Formula, Symmetry, Method, Mean nearest-neighbour (NN) distance of silicon for a coordination number of 9 [angstrom], Mean nearest-neighbour (NN) distance of germanium for a coordination number of 9 [angstrom]
VPd3Ni2Si2Ge, Pm, DFT-PBEsol, 2.439, 2.597